Sn at the Σ7 (321)[-111] STGB of bcc Mo, substituting for Mo 0.8 Å from the boundary plane, one solute atom per 0.93 nm² by DFT-r2SCAN (remark: this method missed its lab check) → energy change on moving the solute from a substitutional site in bulk Mo to the segregation site -0.69 eV